Calculated properties

crystal & system & method & remark & lower limit of log10 of the uptake-rate ratio Ru(0001)/SiOCH at 150 °C & lower limit of log10 of the uptake-rate ratio Ru(0001)/SiOCH at 250 °C & lower limit of log10 of the uptake-rate ratio Ru(0001)/SiOCH at 350 °C & upper bound for the uptake rate on Ru(0001) relative to that on SiOCH, as log10, at 150 °C & upper bound for the uptake rate on Ru(0001) relative to that on SiOCH, as log10, at 250 °C & upper bound for the uptake rate on Ru(0001) relative to that on SiOCH, as log10, at 350 °C \\
\hline
bare Ru(0001) versus methylated amorphous SiO2 (a model of SiOCH), with 2.8 Si-CH3 and 1.4 OH per nm² & initial uptake of (benzene)(1,3-cyclohexadiene)ruthenium after the inhibitor aniline (100 Pa; a layer with a one-molecule gap in each cell wherever it stays), precursor at 10 Pa & transition-state theory on rev-vdW-DF2//r²SCAN+rVV10 (no better than guessing on published processes) & this method missed its lab check on sticking probabilities; first steps on ideal surfaces, not a film's selectivity; one patch of a glass that a learned potential made; the limits are for a further step that takes 1 s or no time; the slab may have a lower form; this approach missed its lab check on selectivity; uptake on Ru(0001) may be too high; uptake on SiOCH is rough & 11.1 & 10.2 & 9.6 & 14.4 & 15.4 & 16.1 \\